Calculated properties

Formula & Space group & Case & Theory & Remark & Formation energy [eV] \\
\hline
Zn₃Ir₃Mg₂ & Amm2, #38 & neutral Ir-site vacancy (site 1 of 2), 24-atom supercell, elemental reference states & LDA & doubtful: it includes the strain energy of another functional's geometry & 1.52 \\
TaTi₅C₅ & P-1, #2 & neutral O in an interstitial position, 33-atom supercell, elemental reference states & r2SCAN & - & -5.79 \\